Calculations on orthorhombic SrAg2GeO4 (space group I222) with r2SCAN meta-GGA yield a conduction-band effective mass of 0.33 m_0.
Calculations on CsRb2BP2 (space group C2/c) with r2SCAN+rVV10 yield a conduction-band effective mass of 0.56 m_0.
Calculations on tetragonal La5InSe8 (space group I-4) with r2SCAN+rVV10 yield a conduction-band effective mass of 0.91 m_0.
With r2SCAN+U, we obtain for Co4B6O13 (space group I-43m) a conduction-band effective mass of 6.80 m_0.
With r2SCAN+rVV10, we obtain for orthorhombic Rb2PdSb2 (space group Cmcm) a conduction-band effective mass of 0.67 m_0.
Calculations on monoclinic ordered Ba0.5Ca0.5CO3 (space group C2/c) with r2SCAN meta-GGA yield a conduction-band effective mass of 2.50 m_0.
With r2SCAN+U, we obtain for orthorhombic AlWO4 (space group Cmmm) a conduction-band effective mass of 4.70 m_0.
With r2SCAN+rVV10, we obtain for monoclinic C10H8AgN3O2 (space group P2/c) a conduction-band effective mass of 3.70 m_0.
Calculations on rhombohedral Cs3Zr7BCl20 (space group R-3c) with r2SCAN+rVV10 yield a conduction-band effective mass of 18.00 m_0.
With r2SCAN meta-GGA, we obtain for orthorhombic perovskite CaTiO3 a conduction-band effective mass of 0.92 m_0.
With r2SCAN+rVV10, we obtain for Cs4ScPu3S8 (space group R-3m) a conduction-band effective mass of 9.40 m_0.
Calculations on orthorhombic BaY2Se4 (space group Pnma) with r2SCAN+rVV10 yield a conduction-band effective mass of 0.51 m_0.
Calculations on orthorhombic Sr5NbN5 (space group Pbcm) with r2SCAN meta-GGA yield a conduction-band effective mass of 0.43 m_0.
Calculations on orthorhombic V2O5 (space group Fdd2) with r2SCAN meta-GGA yield a conduction-band effective mass of 2.60 m_0.
Calculations on BaEuAg2Te2F2 (space group P4mm) with r2SCAN meta-GGA yield a conduction-band effective mass of 0.28 m_0.
Calculations on LiZr2(PO4)3 (space group P21/c) with r2SCAN meta-GGA yield a conduction-band effective mass of 17.00 m_0.
Calculations on Ba2SrTi2O7 (space group I4/mmm) with r2SCAN meta-GGA yield a conduction-band effective mass of 0.70 m_0.
With r2SCAN meta-GGA, we obtain for monoclinic LiVTe3O12 (space group P2) a conduction-band effective mass of 2.00 m_0.
Calculations on CsGaGeSe3 (space group Cmcm) with r2SCAN+rVV10 yield a conduction-band effective mass of 0.19 m_0.
Calculations on NaCl-type MnTe with r2SCAN+rVV10 yield a conduction-band effective mass of 0.29 m_0.
Calculations on orthorhombic ordered Cs0.6Li0.4I (space group Imm2) with r2SCAN+rVV10 yield a conduction-band effective mass of 0.46 m_0.
With r2SCAN+rVV10, we obtain for NaIn2AlCl6 (space group P-3m1) a conduction-band effective mass of 0.61 m_0.
With r2SCAN meta-GGA, we obtain for tetragonal LaYCu2O2Se2 (space group P4mm) a conduction-band effective mass of 0.34 m_0.
With r2SCAN+rVV10, we obtain for hexagonal CsSmS2 (space group P63/mmc) a conduction-band effective mass of 0.52 m_0.